formula; symmetry; theory; result
NiAg2Sn2; P-6m2; r²SCAN; "ρ 8.921 g/cc; mean NN distance 2.667 Å; lattice parameter a 4.481 Å; lattice constant c 5.479 Å; ⟨d_NN⟩ (Ag site, 11-fold coordination) 2.895 Å"
Pt2Cu3; C2/m, #12; r²SCAN; "ρ 14.64 g/cc; mean NN distance 2.585 Å; lattice parameter a 8.264 Å; b lattice parameter 3.790 Å; lattice constant c 5.859 Å; lattice parameter β (conventional cell) 134.1 deg"
TaRu5Al4; P4/mmm, #123; r²SCAN; "ρ 9.531 g/cc; mean NN distance 2.603 Å; lattice parameter a 3.044 Å; lattice constant c 14.94 Å; ⟨d_NN⟩ (Ta site, 14-fold coordination) 2.830 Å"
Be4Zn4S5Se3; R3m, #160; r²SCAN; "ρ 3.988 g/cc; mean NN distance 2.224 Å; lattice parameter a 3.703 Å; lattice constant c 73.07 Å; ⟨d_NN⟩ (Be site, 4-fold coordination) 2.225 Å"
Mg3AuZn2; P4/mmm, #123; r²SCAN; "ρ 6.363 g/cc; mean NN distance 2.819 Å; lattice parameter a 3.308 Å; lattice constant c 9.552 Å; ⟨d_NN⟩ (Au site, 8-fold coordination) 2.813 Å"
Mg3HgZn2S2Se4; P1; r²SCAN; "ρ 4.465 g/cc; mean NN distance 2.440 Å; lattice parameter a 7.088 Å; b lattice parameter 7.089 Å; lattice constant c 7.116 Å; mean interatomic distance between magnesium and its 4 nearest neighbouring atoms 2.533 Å"
HfSH2; R-3m, #166; r2SCAN+D3(BJ); "ρ 7.489 g/cc; mean NN distance 2.146 Å; lattice parameter a 3.424 Å; lattice constant c 27.85 Å; ⟨d_NN⟩ (S site, 7-fold coordination) 2.639 Å"
Sr5ZnO6; C2/m, #12; r²SCAN; "ρ 5.167 g/cc; mean NN distance 2.370 Å; lattice parameter a 6.118 Å; b lattice parameter 10.83 Å; lattice constant c 6.107 Å; lattice parameter β (conventional cell) 107.8 deg"